Simulation summary

r2SCAN+SOC run on Zn2MgSSe2 [Cmc21] finished: hole effective mass (harmonic mean over directions) = 0.456 m_0
mBJ run on AuAsO4 [I-4] (remark: doubtful) finished: hole effective mass (harmonic mean over directions) = 6.121 m_0
DFT-HSE06 run on LiRb3I8 [Cm] (remark: doubtful) finished: hole effective mass (harmonic mean over directions) = 0.496 m_0
WC run on Ca2SiGeO6 [Fm-3m] finished: hole effective mass (harmonic mean over directions) = 0.886 m_0
DFT-r2SCAN run on Sr3BaI4Br4 [Pm] finished: hole effective mass (harmonic mean over directions) = 0.933 m_0, max. Γ phonon freq. (computed cell) = 131.4 cm^-1, ΔH_mix relative to BaIBr (Pnma) and SrIBr (Pnma) = 3.800 meV atom⁻¹
r2SCAN+rVV10 run on Pt2Te2ClF3 [P1] (remark: doubtful) finished: hole effective mass (harmonic mean over directions) = 1.843 m_0
TASK run on AlSc2GaN4 [Pmmm] finished: hole effective mass (harmonic mean over directions) = 0.359 m_0
DFT-r2SCAN run on Au3K2RbCs3Cl3 [Cm] (remark: doubtful) finished: hole effective mass (harmonic mean over directions) = 3.329 m_0
DFT-PBEsol run on Rh2Hf2AsP [P-4m2] finished: hole effective mass (harmonic mean over directions) = 0.293 m_0, modulus of rigidity (Hill average) = 60.06 GPa, Young's modulus (Voigt–Reuss–Hill average) = 161.5 GPa, elastic stiffness c11 = 263.1 GPa, elastic stiffness c12 = 112.0 GPa
TASK run on LiNaKAs [R3m] (remark: doubtful) finished: hole effective mass (harmonic mean over directions) = 0.791 m_0
DFT-PBEsol run on AlAgSeTe [I212121] finished: hole effective mass (harmonic mean over directions) = 0.303 m_0, modulus of rigidity (Hill average) = 17.28 GPa, Young's modulus (Voigt–Reuss–Hill average) = 46.84 GPa, Poisson's ratio (Voigt–Reuss–Hill average) = 0.355, aggregate compressional wave velocity VP = 3.820 km/s
DFT-r2SCAN run on Ca3NF3 [Pm-3m] finished: hole effective mass (harmonic mean over directions) = 0.686 m_0
DFT-r2SCAN run on Ca4SeTe3 [R3m] (remark: doubtful) finished: hole effective mass (harmonic mean over directions) = 1.860 m_0
DFT-r2SCAN run on VY2PO8 [I-4m2] finished: hole effective mass (harmonic mean over directions) = 4.461 m_0
DFT (LDA) run on Ca2MgS3 [P-3m1] finished: hole effective mass (harmonic mean over directions) = 0.475 m_0
DFT-PBEsol run on SnPb5Te6 [C2/m] finished: hole effective mass (harmonic mean over directions) = 0.092 m_0, modulus of rigidity (Hill average) = 27.75 GPa, Young's modulus (Voigt–Reuss–Hill average) = 69.04 GPa, Poisson's ratio (Voigt–Reuss–Hill average) = 0.244, aggregate compressional wave velocity VP = 3.193 km/s
DFT (LDA) run on BeCN2 [I-4m2] (remark: doubtful) finished: hole effective mass (harmonic mean over directions) = 0.730 m_0
DFT (LDA) run on Ga3AlO4 [C2] (remark: doubtful) finished: hole effective mass (harmonic mean over directions) = 0.718 m_0
DFT-r2SCAN run on Lu2S2Te [P-3m1] finished: hole effective mass (harmonic mean over directions) = 0.370 m_0
r2SCAN+D3(BJ) run on MoW3S12 [P4] finished: hole effective mass (harmonic mean over directions) = 1.639 m_0, max. Γ phonon freq. (computed cell) = 561.8 cm^-1
GLLB-SC run on Pb2Cd4Se3STe2 [C2] finished: hole effective mass (harmonic mean over directions) = 0.818 m_0
DFT-PBEsol run on BeBa3N2O [P4/mmm] finished: hole effective mass (harmonic mean over directions) = 0.821 m_0, modulus of rigidity (Hill average) = 19.60 GPa, Young's modulus (Voigt–Reuss–Hill average) = 53.75 GPa, elastic stiffness c11 = 111.0 GPa, elastic stiffness c12 = 40.70 GPa
DFT-r2SCAN run on Ta2YLaO8 [P2] finished: hole effective mass (harmonic mean over directions) = 2.114 m_0
DFT-r2SCAN run on InLuK2O4 [P2/m] (remark: doubtful) finished: hole effective mass (harmonic mean over directions) = 1.689 m_0
DFT (LDA) run on CdMgSi2P4 [I-4] finished: hole effective mass (harmonic mean over directions) = 0.340 m_0
DFT-PBEsol run on Sr5BaS2Se4 [C2/m] finished: hole effective mass (harmonic mean over directions) = 0.502 m_0, modulus of rigidity (Hill average) = 29.17 GPa, Young's modulus (Voigt–Reuss–Hill average) = 72.40 GPa, max. Γ phonon freq. (computed cell) = 199.5 cm^-1, ΔH_mix relative to Ba3SSe2 (Immm) and Sr3SSe2 (Immm) = 8.085 meV atom⁻¹, Poisson's ratio (Voigt–Reuss–Hill average) = 0.241
DFT-r2SCAN run on Sr2SbI [R-3m] finished: hole effective mass (harmonic mean over directions) = 0.578 m_0, modulus of rigidity (Hill average) = 14.58 GPa, Young's modulus (Voigt–Reuss–Hill average) = 36.38 GPa, elastic stiffness c11 = 48.67 GPa, elastic stiffness c12 = 15.16 GPa
DFT (LDA) run on Al3In2P4As [Imm2] finished: hole effective mass (harmonic mean over directions) = 0.389 m_0
DFT-PBEsol run on AlGa2PAs2 [Imm2] finished: hole effective mass (harmonic mean over directions) = 0.174 m_0, modulus of rigidity (Hill average) = 44.24 GPa, Young's modulus (Voigt–Reuss–Hill average) = 110.9 GPa, Poisson's ratio (Voigt–Reuss–Hill average) = 0.254, empirical-model Hv = 6.680 GPa
TASK run on LiSiNO [R3m] (remark: doubtful) finished: hole effective mass (harmonic mean over directions) = 2.050 m_0
PBEsol+SOC run on FeInLa2O6 [R-3] (remark: not the ground state; doubtful) finished: hole effective mass (harmonic mean over directions) = 1.048 m_0
DFT-PBEsol run on Zn2CdMgTe4 [P-4m2] finished: hole effective mass (harmonic mean over directions) = 0.228 m_0, modulus of rigidity (Hill average) = 17.08 GPa, Young's modulus (Voigt–Reuss–Hill average) = 45.34 GPa, elastic stiffness c11 = 71.64 GPa, elastic stiffness c12 = 22.84 GPa